Calculated properties

Q: What does PBEsol on HSE06 geometries give for Ga on Si's site next to S on O's site in alpha-quartz SiO2 (space group P3221) (charge 0, spin 1/2, about C1 symmetry, nucleus: Si with 3 O at 1.59 to 1.60 Å and 1 S at 2.12 Å, 2.12 Å from the atom with the most spin) (remark: the isotropic part lacks core polarization)?
A: The isotropic ²⁹Si hyperfine coupling a is 22.1 MHz and the axial ²⁹Si hyperfine coupling b (A∥ = a + 2b) is 0.44 MHz.

Task: estimate the r²SCAN result for N diffusion along the coincidence interface of Rh(111) with β-Si3N4(0001) (matched at 25:3 surface cells, rotated by 30°, Si3N4 strained by 2% and 2%) (remark: this method missed its lab check; an idealized interface).
Answer: segregation energy from its most stable site in bulk Rh (negative if bound) -1.44 eV

Q: What does PBEsol ΔSCF on r²SCAN+rVV10 geometries give for a surface Al atom (bonded to 5 O; 3.6 Å below the adsorbate-free surface's top heavy atom) beside intact adsorbed Ti(OiPr)4 on a-Al₂O₃ functionalized with OH at 7.2 groups/nm² (adsorbed at an areal density of 0.45/nm²) (remark: its lab check passed, but had no case like this; one small patch, and a learned potential made the glass; the surface is metastable, as it has a lower form; its calibration, in a metal, may not carry over; a bond of the surface opens)?
A: The core-level Al 2p3/2 binding energy (from the vacuum level of the adsorbate-free surface, calibrated to one measured line) is 79.05 eV.

Q: What does r²SCAN+rVV10//rev-vdW-DF2 give for splitting of SiH₂OC(CH₃)(CHC(CH₃)(O))* on Ir(100) into co-product adsorbates acetylacetonate (acac*) and SiH₂* (acac: acetylacetonate) (remark: the same calculation in rev-vdW-DF2 missed its lab check; the saddle is mainly another motion than the bond's breaking; further bonds break past the saddle)?
A: The activation barrier from the adsorbed reactant is 0.22 eV.